Calculated properties

At the SevenNet-l3i5 (machine-learned potential) level, Zr4Pt2NiPd in Pm shows a shear modulus (VRH average) of 25.55 GPa, a Young's modulus (Voigt–Reuss–Hill average) of 72.39 GPa, a highest Γ-point phonon frequency of the simulation cell of 210.2 cm⁻¹, a mixing enthalpy with respect to Pmn21 Zr2PtPd and Pmn21 Zr2PtNi of -8.445 meV/atom, a Poisson's ratio (Voigt–Reuss–Hill average) of 0.416 and a longitudinal sound speed in the polycrystalline material of 4.192 km/s.

According to DFT-PBEsol, LuAlH6 in Fm-3m, no. 225 has a shear modulus (VRH average) of 24.69 GPa, a Young's modulus (Voigt–Reuss–Hill average) of 63.31 GPa, an elastic constant C11 of 126.8 GPa, an elastic constant C12 of 9.20 GPa, an elastic constant C44 of 12.56 GPa and a highest Γ-point phonon frequency of the simulation cell of 1990 cm⁻¹.

At the GAM level, Zn2AlGa3Se8 in R-3m, no. 166 shows a shear modulus (VRH average) of 21.33 GPa, a Young's modulus (Voigt–Reuss–Hill average) of 56.16 GPa, a highest Γ-point phonon frequency of the simulation cell of 279.2 cm⁻¹, a mixing enthalpy with respect to Fd-3m ZnGa2Se4 and Fd-3m ZnAl2Se4 of 1.97 meV/atom, a Poisson's ratio (Voigt–Reuss–Hill average) of 0.317 and a longitudinal sound speed in the polycrystalline material of 3.977 km/s.

According to PET-MAD-S 1.6 (machine-learned potential), In12C2P3N in P1, no. 1 has a shear modulus (VRH average) of 20.34 GPa, a Young's modulus (Voigt–Reuss–Hill average) of 54.57 GPa, a highest Γ-point phonon frequency of the simulation cell of 436.0 cm⁻¹, a mixing enthalpy with respect to C2/m In6CN2 and C2/m In6CP2 of 14.10 meV/atom, a Poisson's ratio (Voigt–Reuss–Hill average) of 0.341 and a longitudinal sound speed in the polycrystalline material of 3.550 km/s.

According to DFT-PBEsol, MgAg2GeS4 in Pmn21 has a shear modulus (VRH average) of 16.77 GPa, a Young's modulus (Voigt–Reuss–Hill average) of 46.10 GPa and a Poisson's ratio (Voigt–Reuss–Hill average) of 0.375.

According to DFT (r2SCAN), SnSi4Ge4C in Cm, no. 8 has a shear modulus (VRH average) of 61.12 GPa, a Young's modulus (Voigt–Reuss–Hill average) of 148.7 GPa, a Poisson's ratio (Voigt–Reuss–Hill average) of 0.216, an empirically predicted hardness HV of 9.229 GPa, a longitudinal sound speed in the polycrystalline material of 6.162 km/s and a transverse sound velocity vt of the polycrystalline aggregate of 3.708 km/s.

At the MACE-MPA-0 (machine-learned potential) level, Ca3Cu7Mg2 in R-3m, no. 166 shows a shear modulus (VRH average) of 22.16 GPa, a Young's modulus (Voigt–Reuss–Hill average) of 58.70 GPa, an elastic constant C11 of 89.88 GPa, an elastic constant C12 of 39.80 GPa, an elastic constant C13 of 34.82 GPa and an elastic constant C33 of 104.1 GPa.

According to EAM (force field), Ta5WMo4 in P4/mmm has a shear modulus (VRH average) of 89.82 GPa, a Young's modulus (Voigt–Reuss–Hill average) of 237.4 GPa, an elastic constant C11 of 319.8 GPa, an elastic constant C12 of 173.0 GPa, an elastic constant C13 of 173.3 GPa and an elastic constant C33 of 320.3 GPa.

According to PET-MAD-S 1.6 (machine-learned potential), Ca7PbO4Po4 in I-42m, no. 121 has a shear modulus (VRH average) of 16.41 GPa, a Young's modulus (Voigt–Reuss–Hill average) of 44.75 GPa, a highest Γ-point phonon frequency of the simulation cell of 443.1 cm⁻¹, a mixing enthalpy with respect to P4/nmm Pb2OPo and P4/nmm Ca2OPo of 31.22 meV/atom, a Poisson's ratio (Voigt–Reuss–Hill average) of 0.363 and a longitudinal sound speed in the polycrystalline material of 3.599 km/s.

At the PET-OMat-S (machine-learned potential) level, Ru7Rh5 in P-6m2, no. 187 shows a shear modulus (VRH average) of 133.8 GPa, a Young's modulus (Voigt–Reuss–Hill average) of 345.0 GPa, an elastic constant C11 of 479.6 GPa, an elastic constant C12 of 168.4 GPa, an elastic constant C13 of 161.7 GPa and an elastic constant C33 of 521.4 GPa.

According to PET-OMat-S (machine-learned potential), SrRh2Al2 in P4/nmm, no. 129 has a shear modulus (VRH average) of 36.54 GPa, a Young's modulus (Voigt–Reuss–Hill average) of 96.33 GPa, an elastic constant C11 of 146.8 GPa, an elastic constant C12 of 59.08 GPa, an elastic constant C13 of 66.38 GPa and an elastic constant C33 of 120.1 GPa.

According to PET-MAD-S 1.6 (machine-learned potential), Mg3Sc4Al in P4/mmm has a shear modulus (VRH average) of 37.23 GPa, a Young's modulus (Voigt–Reuss–Hill average) of 91.26 GPa, an elastic constant C11 of 78.91 GPa, an elastic constant C12 of 44.37 GPa, an elastic constant C13 of 44.24 GPa and an elastic constant C33 of 75.82 GPa.

According to MACE-MPA-0 (machine-learned potential), LaY3Ag2 in P4/mmm, no. 123 has a shear modulus (VRH average) of 24.10 GPa, a Young's modulus (Voigt–Reuss–Hill average) of 60.99 GPa, an elastic constant C11 of 78.20 GPa, an elastic constant C12 of 32.06 GPa, an elastic constant C13 of 30.47 GPa and an elastic constant C33 of 54.30 GPa.

At the SevenNet-0 (machine-learned potential) level, RuIr2Co2 in R-3m, no. 166 shows a shear modulus (VRH average) of 62.01 GPa, a Young's modulus (Voigt–Reuss–Hill average) of 173.1 GPa, an elastic constant C11 of 391.4 GPa, an elastic constant C12 of 237.3 GPa, an elastic constant C13 of 197.2 GPa and an elastic constant C33 of 446.5 GPa.

At the PET-OMAD-S (machine-learned potential) level, Ag3CuIn3 in P63/mmc, no. 194 shows a shear modulus (VRH average) of 14.17 GPa, a Young's modulus (Voigt–Reuss–Hill average) of 39.89 GPa, an elastic constant C11 of 79.49 GPa, an elastic constant C12 of 58.27 GPa, an elastic constant C13 of 69.49 GPa and an elastic constant C33 of 117.2 GPa.

According to PET-OMAD-S (machine-learned potential), Cs2ZnCdAs2 in P-4m2, no. 115 has a shear modulus (VRH average) of 14.29 GPa, a Young's modulus (Voigt–Reuss–Hill average) of 34.98 GPa, a mixing enthalpy with respect to P4/nmm CsCdAs and P4/nmm CsZnAs of 20.75 meV/atom, a Poisson's ratio (Voigt–Reuss–Hill average) of 0.224, a longitudinal sound speed in the polycrystalline material of 2.663 km/s and a transverse sound velocity vt of the polycrystalline aggregate of 1.588 km/s.

At the MACE-MPA-0 (machine-learned potential) level, Nb5Cr in Cmmm, no. 65 shows a shear modulus (VRH average) of 29.21 GPa, a Young's modulus (Voigt–Reuss–Hill average) of 83.27 GPa and a Poisson's ratio (Voigt–Reuss–Hill average) of 0.425.

Experimentally, WS2 (P63/mmc) has a Young's modulus of 302.4 GPa (monolayer). At the r2SCAN+rVV10 level, tungstenite (WS2) in P63/mmc, no. 194 shows a shear modulus (VRH average) of 43.28 GPa, a Young's modulus (Voigt–Reuss–Hill average) of 104.8 GPa, an elastic constant C11 of 256.2 GPa, an elastic constant C12 of 59.40 GPa, an elastic constant C13 of 10.04 GPa and an elastic constant C33 of 48.91 GPa.

According to PET-OMat-S (machine-learned potential), Cd4HgSSe4 in Imm2, no. 44 has a shear modulus (VRH average) of 15.20 GPa, a Young's modulus (Voigt–Reuss–Hill average) of 41.01 GPa, a Poisson's ratio (Voigt–Reuss–Hill average) of 0.349, a longitudinal sound speed in the polycrystalline material of 3.401 km/s, a transverse sound velocity vt of the polycrystalline aggregate of 1.639 km/s and an elastic Debye temperature θD of 178.0 K.

At the rigid-ion Morse (force field) level, Mg5ZnGe3O12 in P1, no. 1 shows a shear modulus (VRH average) of 28.11 GPa, a Young's modulus (Voigt–Reuss–Hill average) of 77.58 GPa, a highest Γ-point phonon frequency of the simulation cell of 880.0 cm⁻¹, a mixing enthalpy with respect to R-3 Zn2GeO4 and R-3 Mg2GeO4 of 0.039 meV/atom, a Poisson's ratio (Voigt–Reuss–Hill average) of 0.380 and a longitudinal sound speed in the polycrystalline material of 6.447 km/s.

At the PET-OMat-S (machine-learned potential) level, ScCo6Ge4Si2 in P6/mmm shows a shear modulus (VRH average) of 95.57 GPa, a Young's modulus (Voigt–Reuss–Hill average) of 241.3 GPa, an elastic constant C11 of 285.9 GPa, an elastic constant C12 of 91.20 GPa, an elastic constant C13 of 93.76 GPa and an elastic constant C33 of 413.0 GPa.

According to PET-OMat-S (machine-learned potential), NbPdSi in P-62m, no. 189 has a shear modulus (VRH average) of 74.30 GPa, a Young's modulus (Voigt–Reuss–Hill average) of 196.7 GPa, an elastic constant C11 of 276.1 GPa, an elastic constant C12 of 119.3 GPa, an elastic constant C13 of 165.5 GPa and an elastic constant C33 of 221.0 GPa.

According to MACE-MPA-0 (machine-learned potential), MgHf4TiNi6 in Imm2, no. 44 has a shear modulus (VRH average) of 39.98 GPa, a Young's modulus (Voigt–Reuss–Hill average) of 108.1 GPa, a highest Γ-point phonon frequency of the simulation cell of 262.8 cm⁻¹, a mixing enthalpy with respect to Immm MgTi5Ni6 and Immm MgHf5Ni6 of -2.254 meV/atom, a Poisson's ratio (Voigt–Reuss–Hill average) of 0.352 and a longitudinal sound speed in the polycrystalline material of 4.166 km/s.

At the DFT (r2SCAN) level, WV2IrO8 in Imm2, no. 44 (remark: doubtful) shows a shear modulus (VRH average) of 99.54 GPa, a Young's modulus (Voigt–Reuss–Hill average) of 263.4 GPa, a Poisson's ratio (Voigt–Reuss–Hill average) of 0.323, a longitudinal sound speed in the polycrystalline material of 6.915 km/s, a transverse sound velocity vt of the polycrystalline aggregate of 3.537 km/s and an elastic Debye temperature θD of 538.1 K.

According to PET-OMat-S (machine-learned potential), TaNb3Co2Si4 in C2 has a shear modulus (VRH average) of 129.4 GPa, a Young's modulus (Voigt–Reuss–Hill average) of 320.7 GPa, a highest Γ-point phonon frequency of the simulation cell of 473.4 cm⁻¹, a mixing enthalpy with respect to Immm Nb2CoSi2 and Immm Ta2CoSi2 of -1.375 meV/atom, a Poisson's ratio (Voigt–Reuss–Hill average) of 0.239 and a longitudinal sound speed in the polycrystalline material of 6.856 km/s.

According to SevenNet-0 (machine-learned potential), Ag4Cu3Pd3 in Cmmm, no. 65 has a shear modulus (VRH average) of 25.15 GPa, a Young's modulus (Voigt–Reuss–Hill average) of 70.56 GPa, a highest Γ-point phonon frequency of the simulation cell of 190.7 cm⁻¹, a Poisson's ratio (Voigt–Reuss–Hill average) of 0.403, a longitudinal sound speed in the polycrystalline material of 3.894 km/s and a transverse sound velocity vt of the polycrystalline aggregate of 1.573 km/s.

According to EAM (force field), Fe6PdPt3Ni4 in P1, no. 1 has a shear modulus (VRH average) of 43.89 GPa, a Young's modulus (Voigt–Reuss–Hill average) of 121.5 GPa, a highest Γ-point phonon frequency of the simulation cell of 272.0 cm⁻¹, a mixing enthalpy with respect to C2/m Fe3Pt2Ni2 and C2/m Fe3Pd2Ni2 of 9.365 meV/atom, a Poisson's ratio (Voigt–Reuss–Hill average) of 0.385 and a longitudinal sound speed in the polycrystalline material of 4.322 km/s.

According to PET-OMat-S (machine-learned potential), Mo2Mn2VCo in C2/m has a shear modulus (VRH average) of 91.24 GPa, a Young's modulus (Voigt–Reuss–Hill average) of 242.2 GPa, a highest Γ-point phonon frequency of the simulation cell of 375.7 cm⁻¹, a mixing enthalpy with respect to R-3m Mo2Mn3Co and R-3m Mo2V3Co of -45.53 meV/atom, a Poisson's ratio (Voigt–Reuss–Hill average) of 0.327 and a longitudinal sound speed in the polycrystalline material of 6.292 km/s.

At the PET-OMat-S+D3(BJ) (machine-learned potential) level, HgPtCl6 in C2/m, no. 12 shows a shear modulus (VRH average) of 7.70 GPa, a Young's modulus (Voigt–Reuss–Hill average) of 20.55 GPa and a Poisson's ratio (Voigt–Reuss–Hill average) of 0.334.

According to SevenNet-0 (machine-learned potential), MnCrIr6 in P-6m2, no. 187 has a shear modulus (VRH average) of 72.83 GPa, a Young's modulus (Voigt–Reuss–Hill average) of 201.5 GPa, a highest Γ-point phonon frequency of the simulation cell of 195.6 cm⁻¹, a mixing enthalpy with respect to P63/mmc CrIr3 and P63/mmc MnIr3 of -7.607 meV/atom, a Poisson's ratio (Voigt–Reuss–Hill average) of 0.384 and a longitudinal sound speed in the polycrystalline material of 4.514 km/s.

According to EAM (force field), MoWPt6Cu4 in I4/mmm, no. 139 has a shear modulus (VRH average) of 48.66 GPa, a Young's modulus (Voigt–Reuss–Hill average) of 134.7 GPa, a highest Γ-point phonon frequency of the simulation cell of 222.0 cm⁻¹, a mixing enthalpy with respect to P4/mmm MoPt3Cu2 and P4/mmm WPt3Cu2 of 0.701 meV/atom, a Poisson's ratio (Voigt–Reuss–Hill average) of 0.385 and a longitudinal sound speed in the polycrystalline material of 3.919 km/s.

According to DFT-PBEsol, AlGaSiO5 in Cmc21, no. 36 has a shear modulus (VRH average) of 94.75 GPa, a Young's modulus (Voigt–Reuss–Hill average) of 248.3 GPa, a highest Γ-point phonon frequency of the simulation cell of 941.0 cm⁻¹, a mixing enthalpy with respect to Cmcm Al2SiO5 and Cmcm Ga2SiO5 of 4.815 meV/atom, a Poisson's ratio (Voigt–Reuss–Hill average) of 0.310 and a longitudinal sound speed in the polycrystalline material of 8.860 km/s.